First-principles data

When the band of the Hf-Cl stretch of Cl bonded to Hf (the higher in wavenumber of 2 such; one mode per cell) at the reacting site after the step Ge-O-H* + HfCl4 → Ge-O-HfCl3* + HCl (earlier: GeCl4 binds at O-H and loses Cl as HCl, then H2O replaces the grafted group's Cl with OH, releasing HCl (three times)) on SiO2(101) (α-cristobalite, 4.9 single silanols/nm²) (A_cell = 1.6 nm²) is calculated with PBEsol (remark: not checked against measurements; the product may have lower forms; less sure, as it couples to atoms that were held), the infrared intensity per cell for polarization perpendicular to the surface is 34 km/mol.
When the band of the antisymmetric N-H stretch of hydrogen-bonded NH2 bonded to Si (one mode per cell) at the reacting site after the step N-H* + HfCl4 → N-HfCl3* + HCl on β-Si3N4(10-10) with 4.5 NH2/nm² and 4.5 NH/nm² (A_cell = 1.3 nm²) is calculated with r2SCAN+rVV10 (remark: not checked against measurements; the product may have lower forms), the infrared intensity per cell for polarization perpendicular to the surface is 0.3 km/mol.
We ran rev-vdW-DF2 on the band of the rock of CH3 bonded to N (mixed with the N-C stretch of CH2 bonded to C and N; rock of CH3 bonded to C; the higher in wavenumber of 2 such; 3 modes per cell) at the reacting site after the step O-H* + Hf(NEtMe)4 → O-Hf(NEtMe)3* + HNEtMe on Ge(100)-(2×1), with one OH and one H on each dimer, and every OH on the same side of the row (1.3 nm² cell) (remark: not checked against measurements; the product may have lower forms) and found that its infrared intensity per cell for polarization perpendicular to the surface is 7.8 km/mol.
We ran r2SCAN+rVV10 on the band of the symmetric Ge-Si stretch of SiH2 bonded to two Ge (one mode per cell) at the reacting site after the step SiH2(g) → SiH2* (at the two atoms of one dimer (bare Ge and bare Ge)) on clean, 2×1-reconstructed (001) face of silicon (A_cell = 2.4 nm²) (remark: not checked against measurements; the product may have lower forms) and found that its infrared intensity per cell for polarization perpendicular to the surface is 0.5 km/mol.
When the band of the rock of CH2 bonded to C and Ru (mixed with the rock of CH3 bonded to C; C-C stretch of CH3 bonded to C; the higher in wavenumber of 2 such; one mode per cell) at the reacting site after the step Ru(dmbd)(CO)3 → Ru(dmbd)(CO)2* + CO* (dmbd = 2,3-dimethylbutadiene) on bare Mo(110) (1.1 nm² cell) is calculated with PBEsol (remark: not checked against measurements; the product may have lower forms), the infrared intensity per cell for polarization perpendicular to the surface is 0.2 km/mol.
When the band of the Ru-C stretch of CH2 bonded to C and Ru (mixed with the skeletal bend at C bonded to three C and Ru; the lower in wavenumber of 2 such; one mode per cell) at the reacting site after the step Ru(dmbd)(CO)3 → Ru(dmbd)(CO)2* + CO* (dmbd = 2,3-dimethylbutadiene) on bare Al(111) (1.1 nm² cell) is calculated with r2SCAN+rVV10 (remark: not checked against measurements; the product may have lower forms), the infrared intensity per cell for polarization perpendicular to the surface is 0.0 km/mol.
When the band of the symmetric C-H stretch of CH3 bonded to Si (2 modes per cell) at the reacting site before the step O-H* + O-SiMe2(NMe2)* → (O)2SiMe2* + HNMe2 (earlier: SiMe2(NMe2)2 binds at O-H and loses NMe2 as HNMe2) on α-Al2O3(0001) (hydroxylated, bridging OH: 15.3 nm⁻²) (A_cell = 1.4 nm²) is calculated with rev-vdW-DF2 (remark: not checked against measurements), the infrared intensity per cell for polarization perpendicular to the surface is 4.5 km/mol.
We ran rev-vdW-DF2 on the band of the symmetric Si-C stretch of CH3 bonded to Si (mixed with the Al-N stretch of N bonded to three Al and Si; skeletal bend at Al bonded to four N; the higher in wavenumber of 2 such; one mode per cell) at the reacting site after the step SiMe3(NMe2) → SiMe3* + NMe2* on clean AlN(10-10) (A_cell = 0.9 nm²) (remark: not checked against measurements; the product may have lower forms; less sure, as it couples to atoms that were held) and found that its infrared intensity per cell for polarization perpendicular to the surface is 0.1 km/mol.
When the band of the bend of SiH bonded to two Ge and Si (2 modes per cell) at the reacting site before the step Si-H* + MoO2Cl2 → Si-MoO2Cl* + HCl on Si0.5Ge0.5(100)-(2×1):H (one H bonded to each dimer atom) (A_cell = 1.2 nm²) is calculated with PBEsol (remark: not checked against measurements; one random arrangement of the alloy), the infrared intensity per cell for polarization perpendicular to the surface is 0.2 km/mol.
We ran PBEsol on the band of the umbrella of CH3 bonded to Ru and Si (2 modes per cell) at the reacting site before the step Cl* + SiMe3* → SiMe3Cl (earlier: SiMe3Cl dissociates at its bond to Cl) on adsorbate-free Ru(0001) (A_cell = 1.0 nm²) (remark: not checked against measurements) and found that its infrared intensity per cell for polarization perpendicular to the surface is 6.0 km/mol.
When the band of the Ir-H stretch of IrH bonded to 9 Ir (one mode per cell) at the reacting site before the step Cl* + H* → HCl (earlier: HCl dissociates at a bond to H) on adsorbate-free Ir(111) (A_cell = 1.0 nm²) is calculated with rev-vdW-DF2 (remark: not checked against measurements), the infrared intensity per cell for polarization perpendicular to the surface is 0.5 km/mol.
When the band of the O-H stretch of OH bonded to Ga and Hf (one mode per cell) at the reacting site after the step O-H* + HfCl4 → O-HfCl3* + HCl on amorphous InGaZnO4 with 6.9 OH per nm² (1.2 nm² cell) is calculated with PBEsol (remark: not checked against measurements; one small patch, and a learned potential made the glass; the product may have lower forms), the infrared intensity per cell for polarization perpendicular to the surface is 13 km/mol.
We ran PBEsol on the band of the rock of CH3 bonded to Si (mixed with the antisymmetric Si-C stretch of CH3 bonded to Si; the lower in wavenumber of 2 such; 2 modes per cell) at the reacting site after the step O-H* + SiMe3(NMe2) → O-SiMe3* + HNMe2 on hydroxyl-terminated monoclinic HfO2(-111) with 2.3 terminal and 2.3 bridged OH per nm² (A_cell = 1.3 nm²) (remark: not checked against measurements; the product may have lower forms; rough, from few k-points) and found that its total in-plane IR intensity per cell (both components added) is 74 km/mol.
We ran PBEsol on the band of the symmetric Rh-C stretch of CH3 bonded to two Rh (one mode per cell) at the reacting site after the step OMe* → O* + CH3* (earlier: OMe is adsorbed alone) on adsorbate-free Rh(111) (A_cell = 1.0 nm²) (remark: not checked against measurements; the product may have lower forms) and found that its infrared intensity per cell for polarization perpendicular to the surface is 0.2 km/mol.
When the band of the antisymmetric Mo-F stretch of F bonded to two Co and Mo (mixed with the symmetric Co-F stretch of F bonded to two Co and Mo; one mode per cell) at the reacting site after the step MoF6 → MoF5* + F* on bare Co(0001) (0.8 nm² cell) is calculated with r2SCAN+rVV10 (remark: not checked against measurements; the product may have lower forms), the infrared intensity per cell for polarization perpendicular to the surface is 0.2 km/mol.
When the band of the rock of CH3 bonded to Si (mixed with the antisymmetric Si-C stretch of CH3 bonded to Si; the 2nd highest in wavenumber of 3 such; 2 modes per cell) at the reacting site after the step SiMe3(NMe2) → SiMe3* + NMe2* on adsorbate-free Au(111) (A_cell = 1.2 nm²) is calculated with rev-vdW-DF2 (remark: not checked against measurements; the real surface's full reconstruction is left out; the product may have lower forms), the infrared intensity per cell for polarization perpendicular to the surface is 0.2 km/mol.